DFT (PBEsol) run on Ga2Co2Y (space group Cmme, No. 67), Ti(Y), 1 in every 6 substituted finished: density of states within about 0.4 eV of the Fermi energy = 0.750 states/eV per atom
SCAN run on LiPtCaSr (space group Cm, No. 8) (remark: doubtful: it includes the strain energy of another functional's geometry) finished: mixing enthalpy with respect to R3m Sr2PtLi and R3m Ca2PtLi = 1.207 meV atom⁻¹
DFT-LDA run on Ta2Zr (space group Fd-3m, No. 227), Zr(Ta)^{0}, cell size N_atoms = 24 finished: density of states within about 0.4 eV of the Fermi energy = 1.711 states/eV per atom
r2SCAN meta-GGA run on NiSr2SbO6 (space group Fm-3m, No. 225) finished: volume per atom = 12.0 Å³ per atom